Calculated properties

1. amorphous SiOₓ with x = 1.5 (modelled as Si44O66), one HF molecule, at one cell's bottleneck, in a ring of 7 Si and 5 O atoms, centred 2.05 Å from the nearest atom of the undisturbed glass, closest contact H to O 1.43 Å: transition-state theory on r2SCAN+rVV10 (remark: not checked against measurements; the glass is a bond-switching model; may hold only below about 10^2 Pa; uncertain by an order of magnitude or more; a real film may be far more permeable) log10(P in mol/m/s/Pa) for the given cell, dilute-gas regime, 25 °C -19.2
2. a shorted capacitor of tetragonal (P4mm) PbTiO3 (001) between Ir(001) electrodes, 16 cation planes thick, ending in TiO2 below and PbO above, fcc Ir strained to fit the film, abrupt single-domain model: r2SCAN+rVV10 (remark: not checked against measurements; carriers spilled into the film in r2SCAN+rVV10, so barriers and fields reflect a pinned band edge, not the interface; such voltages were far off in lab checks, mostly with the wrong sign) V_built-in (top-electrode minus bottom-electrode electron barrier, zero electric displacement) 0.82 V